Simulation summary

Calculations on a film of CuBS2(110) on Y2SiO5(20-1) with r2SCAN+rVV10 with HSE06 band edges yield a valence offset (film less substrate) of 2.36 eV and a conduction offset (film less substrate) of -1.47 eV. With r2SCAN+rVV10, we obtain for Cmce P(010) on I4/mcm TlInTe2(100) a work of separation of 0.215 J/m², a shortest distance across of 3.52 Å and an interface dipole of -0.0495 eV. With r2SCAN+rVV10, we obtain for monoclinic VPa2S6 (C2/m) a density of 6.44 g/cm³, an energy above competing phases of 27 meV/atom and a cohesive energy of 5.82 eV/atom. Calculations on the Al(100)/tetragonal GeO2(100) interface, coincidence cell 2 with r2SCAN+rVV10 (remark: this method failed a lab check: work of separation) yield a work of separation of 2.53 J/m².